Simulation summary

According to PET-MAD-S 1.6 (machine-learned potential), TaNb₂W₄Al (P4/mmm) has a K_0 of 208 GPa. According to DFT (r2SCAN), GaP (R3̄m) has a K_0 of 82 GPa. As measured, GaP (zincblende, F-43m) has a bulk modulus of 88.7 GPa.